HSE06 hybrid DFT run on L12 MnPt3 in Pm-3m, +1.6% biaxial strain in the (110) plane finished: density of states within about 0.2 eV of the Fermi energy = 0.465 states/eV per atom, spin polarization near the Fermi level = 16.52 %, largest local spin magnetic moment μ_spin = 4.279 μ_B [measured: unstrained MnPt3 (Pm-3m): ordered moment 3.72 μB (for Mn, Mn site, incompletely ordered alloy, polarized neutron diffraction)]